1. SiMe3(NMe2) adsorbed on fluorinated bixbyite Y2O3(111), with 9.3 F per nm², molecular adsorption, coverage 0.52 nm⁻²: RPBE-D3//r2SCAN+rVV10 (remark: not checked against measurements; one of several forms of this termination) adsorption energy, defined as E(adsorbate/surface) − E(surface) − E(free adsorbate) -0.84 eV
2. Sb-doped α-Ga2O3 (R-3c) with 3.12% of the Ga sites substituted (1.3×10²¹ cm⁻³), non-SOC calculation, ordered array of neutral impurities, host at its undoped r2SCAN lattice constants: LAK on r2SCAN geometries (remark: not checked against measurements; one dopant per cell can't show mixed charge states) host-band free-carrier count per dopant 0.00
3. diamond-cubic Ge (space group Fd-3m), Cr on Ge's site, at the measured lattice, charge -1, spin 3/2, about C3v symmetry, nucleus: Ge with 4 Ge at 2.43 to 2.46 Å, 3.96 Å from the atom with the most spin, mean of 3 alike: HSE06 (remark: may be spin-contaminated; sensitive to the k-mesh) Voronoi atomic spin population ρ -0.003 electrons, site-projected net spin of s character (PAW sphere) 0.002 electrons, p contribution to the site's PAW-sphere spin magnetisation -0.005 electrons
4. amorphous Ga-Zn oxide (Ga:Zn = 1:2), Zn atom (bonded to 4 O; 2.73 Å from the defect) at an O vacancy (charge +2; the missing O was bonded to 3 Zn; nearest metals Zn at 2.1 Å, Zn at 2.7 Å, Zn at 2.7 Å, Ga at 3.2 Å and Zn at 3.3 Å): r²SCAN (remark: such values missed their lab check; a learned potential made the glass; includes a lasting rearrangement of the glass; the sign means little, as η is near 1) ⁶⁷Zn C_Q -30.5 MHz, asymmetry parameter η of the electric field gradient tensor 0.95